DFT results

Calculations on Cr3SiB4 (#47) with PBEsol yield an E_f of -0.46 eV atom⁻¹.
Calculations on CrNiAs2 (#164) with r2SCAN yield an E_f of -0.29 eV atom⁻¹.
With r2SCAN, we obtain for V2N (#58) an E_f of -1.08 eV atom⁻¹. In the lab, V2N (P-31m) shows a formation enthalpy of -264.5 kJ/mol (298 K).
With r2SCAN, we obtain for ZnBe3Te4 (#121) an E_f of -0.48 eV atom⁻¹.
With r2SCAN, we obtain for SmCrB4 (#55) (treated as non-magnetic) an E_f of -0.59 eV atom⁻¹.
With r2SCAN+rVV10, we obtain for Cu2HgSnTeS3 (#8) an E_f of -0.31 eV atom⁻¹.
Calculations on Co7Pt (#225) with r2SCAN yield an E_f of -0.01 eV atom⁻¹.
With r2SCAN, we obtain for Ti3GeN (#63) an E_f of -1.26 eV atom⁻¹.
With HSE06+D3, we obtain for TaSbO4 (#52) an E_f of -2.27 eV atom⁻¹.
Calculations on ordered AgGaTe0.5S1.5 (#5) with r2SCAN yield an E_f of -0.53 eV atom⁻¹.
Calculations on Th2Tl (#140) with r2SCAN yield an E_f of -0.17 eV atom⁻¹.
Calculations on LiLuF4 (I41/a) with r2SCAN0 yield an E_f of -4.12 eV atom⁻¹.